formula  system  theory  remark  result
the gas-phase protolysis RhF6 + (CH3)2NNH2 → Rh(CH3N(CH3)NH)F5 + HF  -  ωB97X-D3(BJ)  a species has a lower, rearranged form  d(Rh–N) of the new bond in the first product 2.01 Å; Mayer bond index for the Rh-N bond formed in the first product 0.61; q<sub>Hirshfeld</sub>(Rh) in product 1 0.71 e
otherwise clean InSb(110) surface  reaction Cl* + H* → HCl(g) (recombinative desorption) at two top atoms that face each other across a trough (In-Cl and Sb-H), slab model with a 1.80 nm² lateral cell  HSE06-D3(BJ)//r2SCAN+rVV10  not checked against measurements  E<sub>rxn</sub> to fully separated products 0.80 eV; ΔE(ads. products), pre-desorption reaction energy 0.31 eV; desorption energy of the gaseous product 0.50 eV